Calculated properties

When W substituting for Ni at the NiSi(001)/Si(001) interface (areal density 0.56 × 10¹⁴ cm⁻²) is calculated with r²SCAN (remark: the contact is strongly strained; an idealized interface; this method failed its lab check), the segregation energy from bulk NiSi is -1.42 eV. When P substituting for Si at the Er3Si5(0001)/Si(111) interface (areal density 1.3 × 10¹⁴ cm⁻²) is calculated with r²SCAN (remark: a lone dopant may differ; an idealized interface; this method failed its lab check), the segregation energy from bulk Si is -0.80 eV, the segregation energy from bulk Er3Si5 is 0.05 eV, the partitioning energy (bulk Er3Si5 minus bulk Si) is -0.85 eV and the change in n-type Schottky barrier height (doped − undoped) is 0.01 eV. We ran r²SCAN on Te_(Ge,Si) at the C49-TiSi2(010)/Si0.5Ge0.5(001) interface (areal density 1.62 × 10¹⁴ cm⁻²) (remark: a lone dopant may differ; an idealized interface; this method failed its lab check) and found that its segregation energy from bulk Si0.5Ge0.5 is -2.75 eV. When H interstitial at the ScSi/Si interface with ScSi(010) ∥ Si(001) (areal density 0.42 × 10¹⁴ cm⁻²) is calculated with r²SCAN (remark: an idealized interface; this method failed its lab check), the segregation energy from bulk Si is -1.96 eV and the segregation energy from bulk ScSi is 0.06 eV. We ran HSE on PtSi(110) contact on Si0.5Ge0.5(111) with P at the Ge or Si site of the interface (areal density 1.25 × 10¹⁴ cm⁻²) (remark: the reference site may not be converged; a lone dopant may differ; an idealized interface; the same calculation in r2SCAN failed its lab check) and found that its segregation energy from bulk Si0.5Ge0.5 is -1.24 eV, its segregation energy from bulk PtSi is -1.99 eV and its partition energy E_part (in PtSi − in Si0.5Ge0.5) is 0.75 eV. When interstitial F at the In0.5Al0.5As/In0.5Ga0.5As(001) interface (areal density 1.44 × 10¹⁴ cm⁻²) is calculated with r²SCAN, the segregation energy from bulk In0.5Ga0.5As is -0.68 eV, the segregation energy from bulk In0.5Al0.5As is -0.06 eV and the partition energy E_part (in In0.5Al0.5As − in In0.5Ga0.5As) is -0.62 eV. We ran r²SCAN on C-doped type-A CoSi2/Si(111) interface (C on Si site) (areal density 1.95 × 10¹⁴ cm⁻²) (remark: another sort of site lies lower; the contact is strongly strained; a lone dopant may differ; an idealized interface; this method failed its lab check) and found that its segregation energy from bulk Si is -0.07 eV, its segregation energy from bulk CoSi2 is -1.73 eV and its partitioning energy (bulk CoSi2 minus bulk Si) is 1.66 eV. When arsenic occupying the nitrogen site at the boundary between the In0.25Ga0.75N layer and the underlying GaN(0001) (areal density 2.85 × 10¹⁴ cm⁻²) is calculated with r²SCAN, the segregation energy from bulk GaN is -0.46 eV, the segregation energy from bulk In0.25Ga0.75N is -0.15 eV, the partition energy E_part (in In0.25Ga0.75N − in GaN) is -0.31 eV and the change in the band offsets of In0.25Ga0.75N relative to GaN is -0.13 eV. When a substitutional P impurity (Ge or Si site) at the Si0.5Ge0.5-on-Si(111) interface (areal density 1.95 × 10¹⁴ cm⁻²) is calculated with HSE (remark: the alloy is an ordered stand-in), the segregation energy from bulk Si is 0.00 eV, the segregation energy from bulk Si0.5Ge0.5 is -0.11 eV and the partitioning energy (bulk Si0.5Ge0.5 minus bulk Si) is 0.11 eV. We ran r²SCAN on Si substituting for Ga or In at the In0.5Ga0.5P/GaAs(001) interface (areal density 1.56 × 10¹⁴ cm⁻²) and found that its segregation energy from bulk GaAs is -0.14 eV, its segregation energy from bulk In0.5Ga0.5P is 0.13 eV and its partition energy E_part (in In0.5Ga0.5P − in GaAs) is -0.27 eV. We ran r²SCAN on Ga in place of Si at the interface of CaF2 on Si(111) (1.95×10¹⁴ per cm²) (remark: a nearly equal site gives another shift; an idealized interface; this method failed its lab check) and found that its segregation energy from bulk Si is -0.06 eV. When Ga substituting for Si at the Y3Si5(0001)/Si(111) interface (areal density 1.3 × 10¹⁴ cm⁻²) is calculated with r²SCAN (remark: a nearly equal site gives another shift; the reference site may not be converged; an idealized interface; this method failed its lab check), the segregation energy from bulk Si is -0.82 eV, the segregation energy from bulk Y3Si5 is 0.07 eV and the partitioning energy (bulk Y3Si5 minus bulk Si) is -0.89 eV. We ran r²SCAN on Tl in place of Ge at the interface of GaAs on Ge(110) (1.46×10¹⁴ per cm²) and found that its segregation energy from bulk Ge is -0.14 eV. We ran HSE on In in place of Si at the interface of CoSi(001) on Si(001) (1.35×10¹⁴ per cm²) (remark: the contact is strongly strained; the reference site may not be converged; an idealized interface; the same calculation in r2SCAN failed its lab check) and found that its segregation energy from bulk Si is -1.80 eV, its segregation energy from bulk CoSi is -3.13 eV and its partitioning energy (bulk CoSi minus bulk Si) is 1.33 eV. When N in place of Ge at the interface of Al(001) on Ge(001) (1.55×10¹⁴ per cm²) is calculated with r²SCAN (remark: another sort of site lies lower; an idealized interface; this method failed its lab check), the segregation energy from bulk Ge is -2.79 eV and the change in n-type Schottky barrier height (doped − undoped) is 0.03 eV. We ran HSE on Cu as an interstitial at the interface of CoSi2(001) on Si(001), sevenfold (1.69×10¹⁴ per cm²) (remark: another sort of site lies lower; the contact is strongly strained; a lone dopant may differ; an idealized interface; the same calculation in r2SCAN failed its lab check) and found that its segregation energy from bulk Si is -2.02 eV, its segregation energy from bulk CoSi2 is -1.33 eV and its partitioning energy (bulk CoSi2 minus bulk Si) is -0.69 eV.